Calculated properties

Compound  Symmetry  Case  Theory  Result
Sr4As2N  I4/mmm  at the lattice parameters of Sr4Au2N  HSE06  density of states N(E) averaged over approximately EF ± 0.2 eV 0.600 states/eV per atom
AuPS2  Pm  -  PET-MAD-S 1.6+D3(BJ) (machine-learned potential)  mean atomic volume 22.1 A^3/atom
RuZn2Ga  P63/mmc  -  r²SCAN  density 8.258 g/cm³; mean distance to the closest neighbouring atom 2.505 Å; lattice parameter along the a axis 4.199 Å; c 7.941 Å; avg. NN distance at the Ru site (11 neighbors) 2.654 Å
kawazulite (Bi2Te2Se)  -  uniaxial strain ε = +3% along [1-100]  HSE06+D3(BJ)  mean atomic volume 30.9 A^3/atom